When SiMoN2Br4 (Amm2) is calculated with LDA, the hole effective mass (harmonic mean over directions) is 0.918 mₑ.